DFT results

La₈N₁₆SrZr₇ (P1)
functional: r2SCAN
volume: 15.1 Å³ per atom

Cu12Hg5InSn5BTe24 (P1)
functional: HSEsol
volume: 28.6 Å³ per atom

CdCuGeO₄ (P4₁22)
functional: r²SCANh
volume: 11.4 Å³ per atom

Fe2GaV3O12 (P-1)
functional: r²SCAN+U
volume: 12.9 Å³ per atom

B₃La₃N (R3m)
functional: r2SCAN
volume: 19.7 Å³ per atom

Ag₂AuO₆Sc₃ (P3̄m1)
functional: r2SCAN
volume: 13.8 Å³ per atom

Ca4ScGa3O10 (P21/c)
functional: HSE06
volume: 12.6 Å³ per atom

HfNF (Pmmn)
functional: r²SCAN+rVV10
volume: 12.9 Å³ per atom

ZrGe8Si3Se24 (P1)
functional: r²SCAN+rVV10
volume: 27.1 Å³ per atom

O₄₈PdSr₁₅Ti₁₆ (I4mm)
functional: HSE06
volume: 12.0 Å³ per atom

Al₄InN₅ (Pna2₁)
functional: HSE06
volume: 11.2 Å³ per atom

Li₇N₈Zn₈ (F4̄3m)
functional: r2SCAN
volume: 9.8 Å³ per atom